Calculated properties

- MoH₂ (Fm3̄m): r2SCAN+rVV10 net magnetization 0.00 μ_B/atom
- Hf₂N₂Te (Immm): r2SCAN+rVV10 net magnetization 0.00 μ_B/atom